Calculated properties

At the DFT (LDA) level, Ca2Ag3AlSn4 (space group P-4m2, tetragonal) shows a density of states within about 0.4 eV of the Fermi level of 0.236 states/eV per atom.
According to DFT-r2SCAN, a neutral Mo-on-Se antisite (site 3 of 6) in TaWMoSe6 (space group Cm) (27-atom cell, from the pure elements) (remark: doubtful: it includes the strain energy of another functional's geometry) has a formation energy of 4.09 eV.
At the HSE12s level, the (110) surface plane of RuAl8 (space group I4/mmm, tetragonal) (11.9 Å slab) (remark: doubtful: it includes the strain energy of another functional's geometry) shows a surface energy of 1.16 J/m².
At the DFT (LDA) level, a nanosheet of HfZr2S3Te3 (space group P1, triclinic) (thickness of 3 layers) shows a density of states within about 0.2 eV of the Fermi level of 0.154 states/eV per atom.
At the DFT-r2SCAN level, Hg2MgCd5Te8 (space group Pm) shows a mean electron effective mass of 0.06 electron masses.
At the r2SCAN+D3(BJ) level, Si2SSe3 (space group Cm, monoclinic) shows a calculated widest gap near the Fermi level of 2.300 eV and a calculated gap between filled and empty levels of 2.300 eV.
At the MS-B86bl level, a neutral S-on-Sn antisite (next to 3 S and 3 Te) in TiSn3S4Te4 (space group Cm, monoclinic) (24-atom cell, μi = μi(pure element)) (remark: doubtful: it includes the strain energy of another functional's geometry) shows a formation energy of 1.37 eV.
At the DFT-PBEsol level, the (100) surface of Y2Au2Bi (space group P4/mbm) (11.8 Å film) shows a work function of 3.64 eV.